At the r²SCAN+rVV10 level, cesium thallium lanthanum oxide (Cs2TlLaO4) [#82] shows a volume of 23.0 Å³ per atom.

According to r²SCAN shifted to the HSE06 gap, hilgardite-3A (Ca2B5O9Cl·H2O) has a refractive index at 589 nm (at 43° from b) of 1.64, a refractive index at 589 nm (at 40° from c) of 1.64 and a refractive index at 589 nm (at 9° from a) of 1.68.

According to DFT-r2SCAN, Ca4Pu3RuN8 [R-3m] has a plasma frequency of 0.64 eV, a rms Fermi velocity of 1.05 ×10⁵ m/s, a resistivity times mean free path of 140 ×10⁻¹⁶ Ω m², a lowest plasma frequency of 0.31 eV, a highest plasma frequency of 0.76 eV and a resistivity times mean free path along best axis of 104 ×10⁻¹⁶ Ω m².

At the DFT-r2SCAN level, lanthanum nickel copper germanide (La2Ni4CuGe3) [#115] shows an interband ε2 (3 eV) of 10 and an interband ε2 (5 eV) of 7.2.